B4C [Cm] | revPBE | high-frequency dielectric constant 7.05
WOCl4 [I4] | r²SCAN | lattice constant a 8.829 angstrom | cell parameter along the c axis 3.932 angstrom [experimental value: a = 8.463, c = 3.989 Å (tetragonal, X-ray powder diffraction)]